[PBEsol ΔSCF on r2SCAN+rVV10 geometries] amorphous HfO2 with a surface OH density of 6.7 nm⁻², Si atom (bonded to 3 Cl and Si) of intact adsorbed Si2Cl6, surface coverage 0.84 nm⁻² (remark: not checked against measurements; one small patch, and a learned potential made the glass; at best metastable, as a reacted form is lower): core-level Si 2p3/2 binding-energy shift (relative to Si bonded to 3 Cl and Si in gaseous Si2Cl6) = -2.69 eV
[ωB97X-D3(BJ)] gas-phase abstraction Sc(MeCp)3 + CH3 → Sc(cyclo[C(CH2)CHCHCHCH])(MeCp)2 + CH4: Hirshfeld charge on the Sc in the first product = 0.38 e, C-H distance (new bond in the second product) = 1.10 Å, C-H Mayer bond order (new bond in the second product) = 1.00, Hirshfeld charge on the C in the second product = -0.17 e
[RPBE//rev-vdW-DF2] reaction MoO2(acac)2* → MoO2(acac)* + acac* on Mo(110) precovered with 9.1 NH per nm², 1.75 nm² cell, acac: acetylacetonate (remark: the layer rearranges into a higher form than its reference, and a lower one may exist; the layer has a lower arrangement that the search missed; the barrier may be too high, as the path starts above the reactants' lowest state; only an estimate, as no saddle converged): activation barrier from the adsorbed reactant = 2.11 eV
[HSE06] Zn on Hf's site near the interface of amorphous HfO2 on amorphous In3GaZn2O8, 2.5 Å into the amorphous HfO2 from interface 2, at a site bonded to 7 O (remark: one site in one model; includes a wider rearrangement of the stack; involves a charge at which the stack's own anions bond to each other; this method missed its lab check): transition level above valence band of amorphous In3GaZn2O8 (0/-2) = 1.58 eV, transition level below conduction band of amorphous In3GaZn2O8 (0/-2) = 0.68 eV, transition level above valence band of amorphous HfO2 (0/-2) = 1.52 eV, transition level below conduction band of amorphous HfO2 (0/-2) = 4.04 eV
[HSE06] antiferrodistortive O3SrTi, Os_Ti, charge -1, spin 1/2, about C4h symmetry, nucleus: Ti with 6 O at 1.90 to 1.99 Å, 3.89 Å from the atom with the most spin, mean of 4 alike (remark: hardly checked against measurements for such a metal; some of the distortion may be the host's own): isotropic ⁴⁷Ti hyperfine coupling a = 0.97 MHz, axial ⁴⁷Ti hyperfine coupling b (A∥ = a + 2b) = 0.38 MHz
[PBEsol ΔSCF on r2SCAN+rVV10 geometries] hydroxylated bixbyite In2O3(111), with 3.4 bridging OH per nm², C atom (in C2H6InO3; bonded to 3 H and In) of the adsorbed product of the step O-InMe2* + O3 → O-InMe(CH2-OOOH)* (earlier: InMe3 binds at O-H and loses Me as CH4), coverage 0.56 per nm² (remark: not checked against measurements; the product may have lower forms): core-level C 1s binding-energy shift (relative to C bonded to 3 H and In in gaseous InMe3) = -0.59 eV
[PBEsol on r2SCAN geometries] excess Ge atom in non-crystalline Ru72B28, initially placed in the largest voids and relaxed, averaged over sites (remark: the same calculation in r2SCAN missed its lab check; a learned potential made the glass; some hops end in hardly any well; single hops understate the barrier to diffusion): barrier of the easiest single hop = 1.91 eV
[HISS] Ga dangling bond with three N back-bonds plus an added F atom near the interface between Si3N4 and the polar faces of Al0.25Ga0.75N, 0.6 Å deep in Al0.25Ga0.75N, measured from interface 1, its cation face (0001) adjoining Si3N4 (remark: one site in one model; shallow levels aren't counted; a lower structure may be missing; the passivant also bonds to other atoms; the carrier is trapped on other atoms nearby): stable charge with the Fermi level at the VBM of Al0.25Ga0.75N = 2 e, stable charge with the Fermi level at the CBM of Al0.25Ga0.75N = 0.00 e
[HSE06] diamond cubic Si (Fd-3m, No. 227), Se_Si–Zn_Si complex, charge +1, spin 1/2, about Cs symmetry, nucleus: Se with 3 Si at 2.44 to 2.45 Å and 1 Zn at 2.62 Å, part of the defect, 3.99 Å from the atom with the most spin (remark: probably depends on the cell's size): net spin on the atom (in its Voronoi cell) = 0.005 electrons, net p spin on the atom (in its PAW sphere) = 0.002 electrons, net d spin on the atom (in its PAW sphere) = 0.001 electrons
[r2SCAN on HSE06 geometries] α-quartz O2Si (P3221, No. 154), N_O–Na_i complex, charge -1, spin 1/2, about C1 symmetry, nucleus: O with 2 Si at 1.60 to 1.66 Å, 1.66 Å from the atom with the most spin (remark: this charge is never the stable one): quadrupole coupling eQVzz/h of ¹⁷O = -5.15 MHz, net spin on the atom (in its Voronoi cell) = 0.031 electrons
[r2SCAN] W (Pm-3n), interstitial He, another low site, He next to 4 W, 1.79 Å from the nearest ideal W site (remark: rough, from a coarse k-mesh): relaxation volume = 5.3 Å³
[r2SCAN ΔSCF] amorphous In-Ga-O with In:Ga = 2:1, O atom (of a hydroxyl; neighbours In at 2.03 Å (which has 4 O), In at 2.17 Å (6 O); H at 0.969 Å; 0.97 Å from the defect) at interstitial H (charge +1; as a hydroxyl; nearest metals In at 2.4 Å, In at 2.4 Å, In at 3.0 Å, Ga at 3.1 Å and Ga at 3.1 Å) (remark: a learned potential made the glass; without the cell's charged background, about 0.2 eV higher per unit of positive charge): core-level O 1s binding-energy shift (relative to its element's mean in the defect-free film) = 1.14 eV
[r2SCAN] Pca2₁ HfO2 with 6.25% K on cation sites, compensated by vacancies on 4.69% of O sites, 0 GPa, Hf30K2O61 quasirandom supercell, single configuration (remark: not checked against measurements; the polar phase is strongly distorted): calculated band gap (counting any defect levels) = 4.33 eV
[HSE06] B1 PbS, Rh_Pb (remark: a charge may not be stable; a further charge may be stable; this method missed its lab check): lowest stable charge = -2 e
[r2SCAN] an extra Li atom in amorphous HfO2, Fermi level at mid-gap (remark: not checked against measurements; a learned potential made the glass): most stable charge state = 1 e
[r2SCAN+rVV10] bare Ru(0001), band of the symmetric C-H stretch of CH2 bonded to C and three Ru (one mode per cell) at the reacting site after the step ZnEt* → Zn* + Et* (earlier: ZnEt2 dissociates at its bond to Et), 1.0 nm² cell (remark: the product may have lower forms): mean length of the stretching bonds = 1.154 Å, Cartesian force constant between the bond's two atoms (along the bond) = 17.0 eV/Å²